## initially bare monoclinic WO3(001), after adsorbing 0.9 HCl per nm², 1.08 nm² cell
r2SCAN+rVV10 results
mean Bader charge before modification of surface W bonded to 1 Cl of the added atoms: 3.13 e
q_W from Bader analysis, averaged over surface W with 1 bonded added Cl, after modification: 3.13 e
mean interatomic distance, prior to modification, along the W–O back bonds that stay intact, for surface W binding 1 added Cl: 1.851 Å
⟨d(W–O)⟩ of the intact back bonds after modification for surface W bonded to 1 of the added Cl atoms: 1.882 Å

## wurtzite BeO, point defect Rh(Be)
G0W0 from r2SCAN + r2SCAN relaxation energies results
remark: less sure for a partly filled d or f shell; an unsure finite-size correction; the carriers may be the host's own; a charge may not be stable; the host's gap may be too narrow; not converged with the cell's size; not checked against measurements
(3+/2+) charge transition level above the VBM: 0.96 eV

## gaseous AgC10H17N2 in the saturated vapor over solid Ag4(C10H17N2)4 (C10H17N2 has SMILES CC1(C)CC2CC(C)(C)[N-]C2=N1), molecular crystal, space group Fddd, 2 formula units per primitive cell, an ordered model of a disordered crystal
PBE0-D4//rev-vdW-DF2 results
remark: the same calculation in rev-vdW-DF2 missed its lab check on differences between like compounds; melting and decomposition are ignored; this method overstates metal-organics' vapor pressures, on average over tenfold
mol. frac. at temp. where VP is 1 Torr: 1.5e-14

## dissociation step SiI₃N(CH₃)₂(a) → N(CH₃)₂(a) + SiI₃(a) on the Si-terminated (101̄1) slab of hexagonal MoSi₂
harmonic transition-state theory on r2SCAN+rVV10//rev-vdW-DF2 results
remark: the same calculation in rev-vdW-DF2 missed its lab check on barriers; the surface itself rearranges; an adsorbate has partly split
base-10 logarithm of the per-site reverse rate constant in s⁻¹ at 300 °C and unit coverages: -11.5

## clean Ta(110), surface Ta atom (bonded to 10 Ta, and to Si of the adsorbate; level with the adsorbate-free surface's top heavy atom) beside reacted SiHMe3 (split into C3H9Si (on Ta) and H (on Ta)), areal coverage of 0.81 per square nanometer
r2SCAN ΔSCF on r2SCAN+rVV10 geometries results
remark: its lab check passed, but had no case like this; other products may be lower
Ta 4f7/2 core-level binding energy relative to EF (calibrated against one experimental peak): 21.91 eV
Ta 4f7/2 CLS relative to the substrate component: 0.34 eV
initial-state contribution to the substrate-referenced tantalum 4f7/2 binding-energy shift: 0.41 eV
final-state (screening) contribution to the Ta 4f7/2 binding energy shift from the substrate line: -0.07 eV

## amorphous In-Ga-Zn oxide (In:Ga:Zn = 3:1:1), Ga atom (bonded to 4 O at 1.78 to 1.94 Å), defect-free, quenched sample 5
r2SCAN results
remark: such values missed their lab check; a learned potential made the glass
⁷¹Ga QCC (C_Q): 21.7 MHz
ηQ: 0.73

## amorphous 1:3:2 indium-gallium-zinc oxide, O atom (bonded to 1 Ga and 3 Zn at 1.87 to 2.15 Å), no defects, quench #6
r2SCAN results
remark: such values missed their lab check; a learned potential made the glass
NQCC C_Q for ¹⁷O: 2.61 MHz
ηQ: 0.84

## alpha-Al2O3 (space group R-3c), Pt on Al's site, charge -1, spin 1, about C3 symmetry
r2SCAN on HSE06 geometries results
N↑ − N↓ summed over all Al atoms: 0.00 electrons
N↑ − N↓ summed over all O atoms: 0.67 electrons
N↑ − N↓ summed over all Pt atoms: 1.33 electrons

## one fluorine atom introduced into the amorphous TaN structure, one model cell, bottleneck saddle of the easiest infinite path, saddle neighbours Ta 2.10/2.10/2.20/2.32 Å, ZPE not included
PBEsol on rescaled r2SCAN geometries results
remark: not checked against measurements; a most stable site has a host atom moved to another place, and a lower one may have been missed; an unconverged hop may be higher; for H in metallic glasses such barriers are mostly above the measured ones; a learned potential made the glass
energy barrier to diffusion E_diff: 3.13 eV

## interstitial Si in the Nb(110) subsurface, 1.6 Si/nm², most stable site at a depth of 2.15–4.3 Å
rev-vdW-DF2 results
remark: this method missed its lab check on pure metals; metastable, as a structure with a displaced host atom lies lower
absorption energy (Si taken from solid Si, negative if exothermic): 1.94 eV
energy relative to adsorbed Si: 2.36 eV

## wurtzite ZnO (space group P63mc), K on Zn's site, charge -1, no free-carrier scattering, 1e20 defects/cm³, averaged over directions
r2SCAN + T-matrix and Boltzmann transport results
remark: this method missed its lab check on dopants that give free carriers; the defect's scattering is probably a little low
phonon thermal conductivity at 200 K: 43.9 W/(m K)
phonon thermal conductivity at 400 K: 23.1 W/(m K)
phonon thermal conductivity at 600 K: 15.4 W/(m K)

## BH₂ adsorbed on Ru(0001) already carrying 6.9 Cl adatoms per square nanometre, A = 1.02 nm²
rev-vdW-DF2 results
remark: this method missed its lab check on clean surfaces
E_form using BH₃ gas and H₂ gas as references: -1.61 eV
adsorption energy difference from the bare surface (positive if weaker): 0.70 eV

## amorphous In-Ga-Zn oxide (In:Ga:Zn = 1:4:1), In atom (neighbours O at 2.07, 2.09, 2.12, 2.27 and 2.28 Å; nearest metal Ga at 2.97 Å; 3.85 Å from the defect) at an O vacancy holding one H (charge 0; as H on metal; the missing O was bonded to 1 In and 2 Ga; nearest metals Ga at 1.7 Å, In at 2.2 Å, Ga at 2.9 Å, Ga at 3.2 Å and Ga at 3.6 Å)
r2SCAN results
remark: a learned potential made the glass; it may ionize in a larger cell; this form is never the stable one in HSE06
s-like net spin within the atom's PAW radius: 0.004 electrons
atomic p spin population (PAW sphere): 0.000 electrons
d spin density integrated over the atom's PAW sphere: 0.000 electrons

## W diffusion along the coincidence-site-lattice interface between Ru(0001) and Ti-terminated TiN(111), 16:13 heterointerface supercell, azimuthal angle 13.9°, misfit strain of 0.3% and 0.3% accommodated in TiN
r2SCAN results
remark: this method missed its lab check; an idealized interface
migration energy of the substitutional tungsten–ruthenium vacancy complex along [21̄1̄0]: 2.67 eV
migration energy of the substitutional tungsten–ruthenium vacancy complex along [011̄0]: 2.67 eV

## α-cristobalite SiO2(101) with 4.9 single silanols per nm², surface O atom (bonded to H and Si, and to Zr of the adsorbate; 0.1 Å above the adsorbate-free surface's top heavy atom) beside the adsorbed product of the step O-Zr(NMe2)3* + O → O-Zr(NMe2)2(NMeCH2)* + OH (earlier: Zr(NMe2)4 binds at O-H and loses NMe2 as HNMe2), coverage 0.61 per nm²
r2SCAN+rVV10 results
remark: the product may have lower forms
d_O-H: 0.97 Å
d_O-Si: 1.65 Å
distance from surface O to the bonded Zr atom of the adsorbate: 2.55 Å

## bixbyite In₂O₃, point defect Ir(In), 6-coordinate In site, mean In–O bond length 2.18 Å, spin-only moments 1 μB (charge +1) and 0 μB (charge 0)
HISS results
remark: the carrier changes its orbital on the way; the host also self-traps holes; from an extrapolated curve; such barriers missed their lab check, and real ones can be far lower
classical thermal barrier for hole capture from the 1D configuration-coordinate model, starting charge state 0: 0.92 eV

## baddeleyite-type HfO₂, point defect Be(Hf), charge -1, spin 1/2, about C1 symmetry, nucleus: Hf with 7 O at 2.03 to 2.20 Å, 2.19 Å from the atom with the most spin
DD-PBE0 on HSE06 geometries results
remark: this charge is never the stable one; the isotropic part lacks core polarization
isotropic hyperfine coupling constant of ¹⁷⁷Hf: -22.1 MHz
axial part (A∥ − A_iso)/2 of the ¹⁷⁷Hf hyperfine tensor: -0.76 MHz

## the aqueous cleavage of the In-N bond of In(OH)2(H2O)-NHIn(OH)2(H2O) (a cluster model of InN) by H3PO4, 3 further explicit waters, etchant at 1 mol/L, a path on which the metal first binds the new group
B3LYP-D4/C-PCM results
remark: this method missed its lab check; the metal has fewer neighbors than in many solids, so may react far more easily than its film; the metal may hold too few waters; ωB97M-V's barriers on metals are below measured ones; forms with a further bridge, which can be much lower, were left out
Gibbs free energy increase at 25 °C between the two points that define the ωB97M-V barrier: 74.8 kJ/mol

## Si vacancy with N in place of C beside it near the interface of SiO2 on the polar faces of 4H-SiC, 3.2 Å inside 4H-SiC from interface 1, SiO₂/4H-SiC on the (0001) Si face
TASK results
remark: one site in one model; shallow levels aren't counted; a broken-symmetry spin state
most stable defect charge state at the valence-band edge of 4H-SiC: 0.00 e
stable charge state for EF at the 4H-SiC conduction band minimum: -3 e

## the reaction Mo((CH3)3CN)2(N(CH3)2)2* → Mo((CH3)3CN)2(CH3NCH2)(N(CH3)2)* + H* on Mo(321) precovered with 5.4 CH3 per nm², 1.67 nm² cell
harmonic transition-state theory on RPBE//rev-vdW-DF2 results
remark: the barrier may be far too high, as the path may not begin at the reactant's lowest pose; the layer rearranges into a higher form than its reference, and a lower one may exist; the search may have missed a lower arrangement of the layer; may be too fast, as any rise to the separated fragments isn't counted
base-10 logarithm of the reaction probability per incident gas molecule at 300 °C, if not blocked by the layer: -59.4

## clean Al(111), ordered monolayer of the thiol C11H25NS (R-SH → RS* + ½ H2, R = 11-aminoundecyl), 4.15 × 10¹⁴ molecules/cm², 2 per cell
rev-vdW-DF2 results
remark: not checked against measurements
work function of the surface without the monolayer: 4.23 eV

## W₂C (space group P3̄1m), point defect Pd(W)
r2SCAN results
remark: not checked against measurements
Pd impurity formation energy, referenced to bulk Pd and bulk W: 1.08 eV

## zinc blende GaN with Be on 16.7% of the cation sites and Si on 16.7% of the cation sites, stress-free, one quasi-random Ga32Be8Si8N48 cell
r2SCAN results
remark: not checked against measurements
lattice parameter a: 4.359 Å

## Os (space group P6₃/mmc), point defect Fᵢ, most stable position, F coordination: 4 Os
r2SCAN results
F vibrational energy ħω (lowest of three modes, frozen host lattice): 64 meV
ħω_2 of F in the frozen host (ω1 ≤ ω2 ≤ ω3): 64 meV
highest of the three localised-mode energies of fluorine (frozen host): 84 meV